First-principles data

r²SCAN run on La5GaSn2 intermetallic (I4/mcm, #140), (111) surface finished: work function = 3.07 eV
r2SCAN+rVV10 run on Tl5Nb2S4Br9 (Immm, #71), (011) surface finished: surface energy = 0.26 J/m²